Y2GeSiO7 (space group Cm), Cl substituting for O (site 1 of 5), 1 in 21
functional: r²SCAN+rVV10
remark: doubtful: it includes the strain energy of another functional's geometry
substitution energy: 3.91 eV

La2Sb (space group I4/mmm), substitutional Bi on the Sb site, 1/10 substitution
functional: DFT (PBEsol)
substitution energy: 0.46 eV

In2Al5AsSb6 (space group P1), Pb substituting for Al (site 4 of 5), 1 in 10
functional: r²SCAN+SOC
remark: doubtful: it includes the strain energy of another functional's geometry
substitution energy: 1.33 eV

ordered W0.5Mo0.5SeTe (space group P-6m2), substitutional Cl on the Se site, 1/8 substitution
functional: MACE-MPA-0 (machine-learned potential)
remark: doubtful: it includes the strain energy of another functional's geometry
substitution energy: 0.35 eV

Mg6S2Se3Te (space group P3m1), Br substituting for Se (site 1 of 3), 1 in 12
functional: WC
remark: doubtful: it includes the strain energy of another functional's geometry
substitution energy: 1.45 eV

beta-BaP2Zn2, substitutional Se on the P site, 1/10 substitution
functional: r²SCAN+D3(BJ)
substitution energy: -0.29 eV

C6Si5Sn (space group P3m1), substitutional In on the Si site (site 5 of 5), 1/15 substitution
functional: RPBE
remark: doubtful: it includes the strain energy of another functional's geometry
substitution energy: 3.27 eV

YSc5N6 (space group P2/m), C substituting for N (site 4 of 4), 1 in 12
functional: DFT (PBEsol)
remark: doubtful: it includes the strain energy of another functional's geometry
substitution energy: 4.39 eV

Mo3CrN4 (space group P-3m1), Al substituting for Cr, 1 in 4
functional: DFT (r2SCAN)
substitution energy: -0.94 eV

ZrSiC2 (space group P63mc), La substituting for Zr, 1 in 8
functional: PET-MAD-S 1.6 (machine-learned potential)
substitution energy: 2.81 eV

Al6NbTi (space group Cmmm), substitutional vanadium on the Nb site, 1/4 substitution
functional: DFT (PBEsol)
substitution energy: 0.63 eV

Ge2Si3Sn (space group P3m1), substitutional Al on the Si site (next to 3 Si and 1 Sn), 1/12 substitution
functional: PET-OMAD-S (machine-learned potential)
substitution energy: 0.07 eV